Simulation summary

At the r2SCAN level, Li4RhGeO6 (space group C2) shows a total magnetic moment per atom of 0.00 μB per atom.

At the r²SCAN+rVV10 level, C4H14F5InN2 (space group Ibam) shows a magnitude of the In quadrupole coupling constant of 165 MHz and an In NQR frequency ν_NQR (highest line) of 27.5 MHz.